Computed values

Formula	System	Theory	Remark	Initial-state ΔBE(Ga 1s) vs. the Ga mean in the defect-free film [eV]	Defect-induced initial-state shift in the Ga 1s binding energy of the same atom [eV]
amorphous-phase InGaZnO4	Ga atom (bonded to 4 O; 3.97 Å from the defect) at an O vacancy (charge 0; the missing O was bonded to 2 In and 1 Ga; nearest metals In at 1.9 Å, In at 1.9 Å, Ga at 3.0 Å, In at 3.1 Å and Ga at 3.5 Å)	r2SCAN	not checked against measurements; a learned potential made the glass; with the core hole its sign may differ	-0.58	-0.45
amorphous-phase Ga2O3	Ga atom (bonded to 4 O; 3.35 Å from the defect) at interstitial H (charge +1; as a hydroxyl; nearest metals Ga at 2.5 Å, Ga at 2.6 Å, Ga at 2.9 Å, Ga at 3.0 Å and Ga at 3.3 Å)	r2SCAN	not checked against measurements; a learned potential made the glass; without the cell's charged background, about 0.2 eV higher per unit of positive charge; with the core hole its sign may differ	0.19	0.03